DFT results

1. C10H2F4O2Te (P-1): r²SCAN+D3(BJ) mean electron effective mass 1.10 m_e
2. Cd6TiO8 (Fm-3m), 4 GPa: r²SCAN mean electron effective mass 0.23 m_e
3. 2H-tungsten(IV) telluride, 3 GPa: rev-vdW-DF2 mean electron effective mass 0.37 m_e
4. Sr4CuAuAs2 (P4/mmm): HSE mean electron effective mass 0.16 m_e